Formula & Space group & Case & Theory & Remark & Substitution energy [eV] \\
\hline
tetragonal tribarium silicate (Ba$_{3}$SiO$_{5}$) & I4/mcm, No. 140 & Si-site Cr, 1 in 4 & r²SCAN & doubtful & 3.37 \\
inverse perovskite InTi$_{3}$N & - & In-site Y, 1 in 8 & HSE06 & doubtful: it includes the strain energy of another functional's geometry & 1.99 \\